First-principles data

V2Pt3S8 [Pbam, #55] / r2SCAN meta-GGA / distance to the convex hull: 50 meV/atom / cohesive energy: 4.56 eV/atom / density: 6.26 g/cc / E_form (SOC): -0.713 eV/atom